Computed values

PBEsol on HSE06 geometries predicts that substitutional W in Ge (germanium) (at the measured lattice, charge -1, spin 1/2, about D2d symmetry, nucleus: Ge with 4 Ge at 2.45 Å, 6.18 Å from the atom with the most spin, mean of 8 alike) (remark: the isotropic part lacks core polarization) has a ⁷³Ge isotropic HF parameter a of 0.09 MHz and an anisotropic ⁷³Ge hyperfine coupling constant b (A∥ = a + 2b) of 0.05 MHz.